Simulation summary

Crystal; System; Functional; Remark; Result
sulfur vacancy with an added oxygen atom near the interface of amorphous SiO₂ deposited on monolayer MoS₂; within 1L MoS₂, 1.5 Å away from interface no. 1; r2SCAN+rVV10; "one site in one model; a broken-symmetry spin state; not checked against measurements"; energy to remove the bound O as a free atom, with E_F at the CBM of monolayer MoS₂ 6.73 eV
N vacancy with added O near the interface of SiO₂ on the polar faces of GaN; distance from interface 2 5.9 Å, within GaN, (0001̄) N-face in contact with SiO₂; DFT-r2SCAN; "one site in one model; not checked against measurements"; "detachment energy of oxygen as a free atom, with the charge state staying at +1 8.20 eV; O BE w.r.t. isolated atom (Fermi level at GaN VB maximum, positive = bound) 8.20 eV; binding energy with respect to free atomic oxygen for a mid-gap Fermi level in GaN (positive means favourable) 8.20 eV; binding energy relative to an isolated O atom with the Fermi level at the conduction band minimum of GaN (positive = bound) 8.20 eV"